Simulation summary

Within r2SCAN, CsPb<sub>4</sub>LaF<sub>12</sub> [C2/m, #12] (metal: Li) is found to have a reduction limit against Li of 2.51 V and a capacity for Li of the first step of reduction of 161 mAh/g.